Computed values

The removal of one surface atom as Ti(g) on reconstructed C54 TiSi2(001) slab with 11.5 F per nm² adsorbed (1.57 nm² surface cell) was studied in r2SCAN+rVV10 (remark: not checked against measurements; a rebuilt layer, which a real surface needn't reach; an upper bound), where its removal energy (at the easiest site found, with any ligands taken from the surface) equals 7.23 eV. Within HSE06//r2SCAN+rVV10, the removal of one surface atom as InCl3(g) on initially bare InP(110), after adsorbing 8.2 HCl per nm² (1.47 nm² cell) (remark: not checked against measurements; a rebuilt layer, which a real surface needn't reach; an upper bound) is found to have a removal energy (at the easiest site found, with any ligands taken from the surface) of 1.39 eV. The removal of one surface atom as GeF(g) on Ge(100)-(2×1), with one Cl on each dimer atom, after replacing 4.7 Cl per nm² by F (1.28 nm² cell) was studied in RPBE//r2SCAN+rVV10 (remark: not checked against measurements; an upper bound), where its removal energy (at the easiest site found, with any ligands taken from the surface) equals 3.08 eV. The removal of one surface atom as WO2Br2(g) on initially bare WO3(001) (monoclinic phase), 1.8 O/nm² exchanged, 2 Br in for every O out (1.08 nm² surface cell) was studied in r2SCAN+rVV10 (remark: not checked against measurements; an upper bound), where its removal energy (at the easiest site found, with any ligands taken from the surface) equals 3.70 eV. The removal of one surface atom as SiCl3(g) on HCl-covered Si(111)-(2×2) adatom–rest-atom reconstruction (5.9 HCl per nm², starting from the bare surface) (1.53 nm² surface cell) was studied in RPBE//r2SCAN+rVV10 (remark: not checked against measurements; a rebuilt layer, which a real surface needn't reach; an upper bound), where its removal energy (at the easiest site found, with any ligands taken from the surface) equals 2.12 eV. The removal of one surface atom as SiBr4(g) on initially adsorbate-free β-Si3N4(0001) surface in a rearranged configuration, with N atoms replaced at an areal density of 2.0 nm⁻², each by 3 Br (1.50 nm² surface cell) was studied in r2SCAN+rVV10 (remark: not checked against measurements; a rebuilt layer, which a real surface needn't reach; an upper bound), where its removal energy (at the easiest site found, with any ligands taken from the surface) equals 9.57 eV. Within rev-vdW-DF2//r2SCAN+rVV10, the removal of one surface atom as H2O(g) on SrTiO3(001) (tetragonal, SrO-terminated), bare before adsorption of 5.0 HBr per nm² (1.21 nm² surface cell) (remark: not checked against measurements; a rebuilt layer, which a real surface needn't reach; an upper bound) is found to have a removal energy (at the easiest site found, with any ligands taken from the surface) of 1.78 eV. Within rev-vdW-DF2//r2SCAN+rVV10, the removal of one surface atom as TaO2(g) on cubic TaN(100), bare before modification, with each of 10.4 N per nm² replaced by 2 O (0.77 nm² surface cell) (remark: not checked against measurements; a rebuilt layer, which a real surface needn't reach; an upper bound; r2SCAN+rVV10's magnetism here may be an artefact; the slab may be too thin; the starting surface has a lower form) is found to have a removal energy (at the easiest site found, with any ligands taken from the surface) of 6.45 eV. The removal of one surface atom as WF4(g) on W(100) slab, initially bare, with F surface coverage of 15.0 atoms per square nanometre (0.80 nm² surface cell) was studied in rev-vdW-DF2//r2SCAN+rVV10 (remark: not checked against measurements; an upper bound; r2SCAN+rVV10's magnetism here may be an artefact), where its removal energy (at the easiest site found, with any ligands taken from the surface) equals 5.13 eV. The removal of one surface atom as LaCl3(g) on hexagonal La2O3 (0001), bare before modification, with 1.7 O/nm² substituted by 2 Cl each (1.20 nm² surface cell) was studied in HSE06//r2SCAN+rVV10 (remark: not checked against measurements; an upper bound), where its removal energy (at the easiest site found, with any ligands taken from the surface) equals 5.90 eV. The removal of one surface atom as NH3(g) on AlN(0001) with 4.0 × 10¹⁴ HF/cm² adsorbed on an initial termination of 75% Al–OH and 25% Al–H2O (1.00 nm² surface cell) was studied in r2SCAN+rVV10 (remark: not checked against measurements; a rebuilt layer, which a real surface needn't reach; an upper bound; the polar slab has an unscreened field; the starting surface has a lower form), where its removal energy (at the easiest site found, with any ligands taken from the surface) equals 2.27 eV.